Calculated properties

[r2SCAN] Sr2MgIr3Ga4 (P-4m2, #115): plasma frequency = 3.76 eV, rms Fermi velocity = 4.55 ×10⁵ m/s, resistivity times mean free path = 16.4 ×10⁻¹⁶ Ω m², lowest plasma frequency = 2.69 eV, highest plasma frequency = 4.20 eV, resistivity times mean free path along best axis = 13.4 ×10⁻¹⁶ Ω m²
[r2SCAN] Ba6AgSi2 (Immm): plasma frequency = 1.08 eV, rms Fermi velocity = 2.56 ×10⁵ m/s, resistivity times mean free path = 119 ×10⁻¹⁶ Ω m², lowest plasma frequency = 1.02 eV, highest plasma frequency = 1.19 eV, resistivity times mean free path along best axis = 94.1 ×10⁻¹⁶ Ω m²